Within r²SCAN, Ba2LaFe3O9 (space group P-3m1) is found to have a magnetization M of 0.00 μ_B/atom. Within r²SCAN with HSE06 band edges, the point defect S_Cd in Mg5CdS6 (space group C2/m) (in the growth that favours it most) (remark: further charges may be stable) is found to have an E_f(q = +2, EF = E_VBM) of 0.35 eV, an E_f(q = +1, EF = E_VBM) of 1.03 eV, an E_f(q = 0, EF = E_VBM) of 2.27 eV and an E_f(q = -2, EF = E_VBM) of 4.95 eV. Within r²SCAN+rVV10 with HSE06 band edges, the point defect Ta_Te in Ta6O13(TeO3)2 (space group P63/m) (remark: further charges may be stable) is found to have an unpaired electron count at charge +1 of 0.00 and an unpaired electron count at charge 0 of 1. Rb vacancy in RbSmO2 (space group R-3m) was studied in r²SCAN with HSE06 band edges (remark: further charges may be stable; 4f levels left out), where its E(-/0) - E_VBM equals 0.83 eV and its E_CBM - E(-/0) equals 4.10 eV. Within r²SCAN+U, the (010) facet of CuNi3O4 (space group Cmmm) (terminated by O over 2 Ni, from the bulk band edges) is found to have an ionization potential of 4.46 eV. C_i diffusion in rock salt MgO (net charge +4) was studied in RPA+ on HSE06's orbitals (remark: this method missed its lab check), where its activation energy for 3D migration equals 2.67 eV. The point defect v_Mg in Mg3TeO6 (space group R3) (site 3a at 0 0 0.49) was studied in r²SCAN with HSE06 band edges, where its E(2-/-) - E_VBM equals 2.50 eV and its E_CBM - E(2-/-) equals 2.54 eV. Within r²SCAN with HSE06 band edges, the point defect v_Sc in Y2ScN3 (space group P-3m1) (in the growth that favours it most) is found to have a formation energy (EF = Eg/2) of 6.40 eV.